Computed values

crystal; symmetry; system; expt.; functional; remark; result
In3Se4; No. 166; -1.2% [1-100] uniaxial strain; -; HSE12s; -; DOS within ~0.2 eV of EF 0.150 states/eV per atom
Ga3Al3Sb2PAs3; No. 8; -; -; hybrid DFT (HSE06); -; "a 7.091 Å; lattice constant b 12.29 Å; c lattice constant 7.093 Å; crystallographic density Dx 4.496 g/cc; average nearest-neighbor distance ⟨dNN⟩ 2.454 Å; β (conventional cell) 109.4 deg"
TiCrNb16; C2/m; -; -; rev-vdW-DF2; -; DOS within ~0.4 eV of EF 1.409 states/eV per atom
Al4Sb3Se; No. 65; constrained to the Sc4Sb3Se lattice; -; DFT (r2SCAN); -; "average nearest-neighbor distance ⟨dNN⟩ 2.890 Å; mean distance between the aluminum site and the 6 closest atoms 2.896 Å"
SnHgSeTe; No. 119; -; -; mBEEF; doubtful: it includes the strain energy of another functional's geometry; ΔHf -0.14 eV/atom
Co4NiCu5; P3m1; -; -; DFT (r2SCAN); -; average volume per atom 11.1 Å3/atom
UPtIn; P-62m; -; a = 7.405 Å (Fe2P type); DFT-PBEsol; -; "a 7.259 Å; c lattice constant 4.128 Å; crystallographic density Dx 14.49 g/cc; average nearest-neighbor distance ⟨dNN⟩ 2.836 Å; smallest first-neighbour distance of uranium 3.000 Å; d_max from U to its first coordination shell 3.357 Å"
YSc2O3; No. 164; -; -; SCAN+rVV10; doubtful: it includes the strain energy of another functional's geometry; ΔHf -3.19 eV/atom